Computed values

## wurtzite AlN (P63mc), Sb on N's site, charge +2, spin 1, about Cs symmetry, nucleus: Al with 3 N at 1.85 to 1.86 Å and 1 Sb at 2.44 Å, 2.44 Å from the atom with the most spin
r²SCAN on HSE06 geometries results
aluminum-27 nuclear quadrupole coupling eQV_zz/h: 10.5 MHz
Voronoi spin population of the atom: 0.029 electrons

## alpha-Al2O3 (R-3c), Mg on Al's site next to N on O's site, charge +1, spin 1/2, about C1 symmetry, nucleus: Al with 5 O at 1.86 to 1.96 Å and 1 N at 2.06 Å, 2.06 Å from the atom with the most spin
HSE06 results
aluminum-27 nuclear quadrupole coupling eQV_zz/h: 4.29 MHz
asymmetry of the EFG tensor: 0.52
Voronoi spin population of the atom: -0.002 electrons
spin-up minus spin-down s occupation in the atom's PAW sphere: -0.002 electrons
p-orbital spin population in the atom's PAW sphere: -0.002 electrons
integrated d spin density inside the atomic PAW sphere: 0.001 electrons